Calculated properties

## AlN (F-43m)
r2SCAN results
crystallographic density Dx: 3.26 g/cc
E_hull (compound itself excluded from the hull): 24 meV atom⁻¹
crystal binding energy relative to isolated atoms: 5.80 eV/atom
measured: AlN (wurtzite, P63mc): density 3.25 g/cm³ (300 K), cohesive energy 5.81 eV per atom

## zinc selenide
r2SCAN results
crystallographic density Dx: 5.27 g/cc
E_hull (compound itself excluded from the hull): -527 meV atom⁻¹
crystal binding energy relative to isolated atoms: 2.85 eV/atom
measured: density 5.27 g/cm³ (300 K), cohesive energy 2.58 eV per atom (printed per chemical bond, four bonds per atom pair)

## Eu2MgH6 (P-3m1)
r2SCAN results
crystallographic density Dx: 5.44 g/cc
E_hull (compound itself excluded from the hull): 7 meV atom⁻¹
crystal binding energy relative to isolated atoms: 2.78 eV/atom

## cubic strontium molybdate(IV) (Pm-3m, no. 221)
r2SCAN results
crystallographic density Dx: 6.07 g/cc
E_hull (compound itself excluded from the hull): -7 meV atom⁻¹
crystal binding energy relative to isolated atoms: 5.83 eV/atom
total DOS at the Fermi energy: 0.28 per eV per atom
measured: density 6.127 g/cm³ (cubic perovskite, theoretical density)